Task: estimate the DFT-r2SCAN result for TiRh₂ [C2/m, #12].
Answer: average distance from Rh to its 12 nearest neighbors 2.724 Å

Task: estimate the DFT-r2SCAN result for W₂IrRh [Pmma, #51] (2 + 2 superlattice).
Answer: average distance from Rh to its 12 nearest neighbors 2.756 Å